First-principles data

Ge$_3$SiO$_8$ (space group R-3), -3% biaxial strain in the (10-10) plane by PET-MAD-S 1.6 (machine-learned potential) → E$_{strain}$ 30.63 meV atom⁻¹, average in-plane stress (tensile positive) -20.90 GPa
Li$_2$CuSb (space group Fm-3m) by DFT-PBE → near-Fermi-level density of states (DOS, window half-width ≈ 0.2 eV) 0.334 states/eV per atom, ⟨v$_F$⟩ 6.239 10⁵ m/s
Sn3Ge3Si2 (space group P3m1), -1% biaxial strain in the (11-20) plane by GFN1-xTB (tight binding) → E$_{strain}$ 1.652 meV atom⁻¹, average in-plane stress (tensile positive) -1.002 GPa
cubic BaZrO3 (space group Pm-3m), -3% biaxial strain in the (001) plane by RPBE (remark: doubtful) → orientationally averaged effective hole mass (harmonic average) 1.311 m_0